Q: What does r²SCAN on an unrelaxed geometry taken from a crystal give for gaseous Sc(C5HMe4)3 (C5HMe4 has SMILES Cc1c(C)c(C)[cH-]c1C) (from the crystal with space group R-3, 2 formula units per primitive cell, hypothetical packing copied from the Lu analogue)?
A: The energy of S = 1 above S = 0 is 152 kJ mol⁻¹.

Q: What does r²SCAN on an unrelaxed geometry taken from a crystal give for gaseous Sc(C13H28N3)3 (C13H28N3 has SMILES CC(C)N=C([N-]C(C)C)N(C(C)C)C(C)C) (from the crystal with space group P21/c, 4 formula units per primitive cell, hypothetical packing copied from the Ce analogue)?
A: The energy of S = 1 above S = 0 is 267 kJ mol⁻¹.